First-principles data

When monoclinic Mn5PdPt4 in C2/m is calculated with DFT (r2SCAN), the energy released on F2 uptake is 7.78 eV per molecule and the gravimetric F2 uptake in the first step is 1.6 %.
When Mn2AsTe in P-6m2 is calculated with DFT (r2SCAN) (remark: the crystal is unstable), the energy released on F2 uptake is 8.28 eV per molecule.